We ran HSE06 on r2SCAN geometries on an In atom (neighbours O at 2.05, 2.10, 2.21, 2.24, 2.25 and 2.50 Å; nearest metal Ga at 3.08 Å; 5.94 Å from the defect) at an O vacancy with one H 2.5 Å away (charge 0; as H on metal; the missing O was bonded to 1 In, 1 Ga and 1 Zn; the metals nearest to the vacant site are In at 2.0 Å, Zn at 2.2 Å, In at 2.6 Å, Ga at 3.1 Å and Zn at 3.1 Å) in amorphous InGaZnO4 of low density (5.24 g/cm³) (remark: a learned potential made the glass; this form is never the stable one in HSE06) and found that its s-like net spin within the atom's PAW radius is 0.001 electrons, its p-projected spin density integrated over the atomic PAW sphere is 0.000 electrons and its d contribution to the atomic spin moment inside the PAW sphere is 0.000 electrons. We ran LAK on r2SCAN geometries on an O atom (neighbours Ga at 1.86 Å (which has 4 O), Ga at 1.97 Å (4 O), Ga at 2.07 Å (5 O); 1.7 Å from the defect) at an O vacancy holding one H (charge 0; as H on metal; the missing O was bonded to 4 Ga; nearest metals Ga at 1.7 Å, Ga at 2.0 Å, Ga at 2.1 Å, Ga at 2.1 Å and Ga at 3.3 Å) in amorphous In-Ga oxide (In:Ga = 1:2) (remark: a learned potential made the glass; this form is never the stable one in HSE06) and found that its s-like net spin within the atom's PAW radius is 0.009 electrons and its p-projected spin density integrated over the atomic PAW sphere is 0.085 electrons.